[r²SCAN+rVV10] MnBr₃ (No. 70): net spin moment = 0.0 μB per atom